DFT results

GeC (P3m1) (external pressure of 5 GPa) was studied in r2SCAN, where its lowest optical phonon at the zone centre (negative if imaginary) equals 105.4 cm⁻¹.
Within SevenNet-l3i5 (machine-learned potential), SrLa$_{2}$ZrO$_{6}$ (R$\bar{3}$) is found to have a lowest optical phonon at the zone centre (negative if imaginary) of 107.5 cm⁻¹.
BAl$_{3}$P$_{2}$As$_{2}$ (Cmm2) was studied in PBEsol, where its lowest optical phonon at the zone centre (negative if imaginary) equals 108.4 cm⁻¹.
V$_{7}$Ge (Pm$\bar{3}$) was studied in HSE06, where its lowest optical phonon at the zone centre (negative if imaginary) equals 138.6 cm⁻¹.
Within LDA, AgCd$_{2}$AlSe$_{4}$ (I$\bar{4}$2m) is found to have a lowest optical phonon at the zone centre (negative if imaginary) of 26.43 cm⁻¹.
Hf4Se (Pm-3m) was studied in MACE-MPA-0 (machine-learned potential), where its lowest optical phonon at the zone centre (negative if imaginary) equals -53.02 cm⁻¹.
TiMnIrPt (Pmmm) was studied in r2SCAN (remark: doubtful), where its lowest optical phonon at the zone centre (negative if imaginary) equals 92.12 cm⁻¹.
Within PET-OMAD-S (machine-learned potential), Al$_{7}$P$_{3}$As$_{3}$Sb (Imm2) is found to have a lowest optical phonon at the zone centre (negative if imaginary) of 51.65 cm⁻¹.
TiTa$_{2}$Mo (Immm) was studied in PBEsol, where its lowest optical phonon at the zone centre (negative if imaginary) equals 134.8 cm⁻¹.
CoCu$_{4}$Al$_{2}$ (R$\bar{3}$m) was studied in SevenNet-0 (machine-learned potential), where its lowest optical phonon at the zone centre (negative if imaginary) equals 56.04 cm⁻¹.
Within PET-OMAD-S (machine-learned potential), TlCuTiS$_{3}$ (P2$_{1}$/m) is found to have a lowest optical phonon at the zone centre (negative if imaginary) of 30.51 cm⁻¹.
Within PET-OMat-S (machine-learned potential), CrGa$_{2}$ (P6/mmm) is found to have a lowest optical phonon at the zone centre (negative if imaginary) of 59.27 cm⁻¹.
Within PBEsol, Mg2CdHgTe4 (I-4) is found to have a lowest optical phonon at the zone centre (negative if imaginary) of 31.36 cm⁻¹.
Within PBEsol, Ca$_{2}$HgO$_{3}$ (P$\bar{3}$m1) is found to have a lowest optical phonon at the zone centre (negative if imaginary) of 77.77 cm⁻¹, a mean electronic relative permittivity of 5.338 and a long-wavelength refractive index (mean over directions) of 2.311.
HgZnSTe (R3m) was studied in vdW-DF2, where its lowest optical phonon at the zone centre (negative if imaginary) equals 27.01 cm⁻¹.
Within MACE-MPA-0 (machine-learned potential), Zr$_{4}$CrC$_{2}$N$_{3}$ (I4mm) (remark: not the ground state) is found to have a lowest optical phonon at the zone centre (negative if imaginary) of -140.4 cm⁻¹.